| crystal | case | functional | result |
|---|---|---|---|
| the transition state of the gas-phase protolysis Ta(NH2)2I3 + NH3 → Ta(NH2)3I2 + HI | singlet path | ωB97X-D3(BJ) | bond-forming H···I distance 1.75 angstrom; H–I Mayer bond order (forming bond) 0.74 |
| post-reactive complex in the gas-phase reaction of TiH<sub>3</sub>I with H<sub>2</sub> to give TiH<sub>4</sub> and HI | singlet state | ωB97X-D3(BJ) | H-I bond distance (bond that forms during the reaction) 1.62 angstrom; H–I Mayer BO (bond made in the reaction) 0.95 |
| reactant complex of the gas-phase protolysis CuI + (CH3)2NNH2 → Cu(CH3N(CH3)NH) + HI | singlet state | ωB97X-D3(BJ) | H-I bond distance (bond that forms during the reaction) 4.83 angstrom; H–I Mayer BO (bond made in the reaction) 0.00 |
| gas-phase adduct of Ti(NH<sub>2</sub>)I<sub>3</sub> with NH<sub>3</sub> preceding protonolysis to Ti(NH<sub>2</sub>)<sub>2</sub>I<sub>2</sub> and HI | singlet state | ωB97X-D3(BJ) | H-I bond distance (bond that forms during the reaction) 3.20 angstrom; H–I Mayer BO (bond made in the reaction) 0.00 |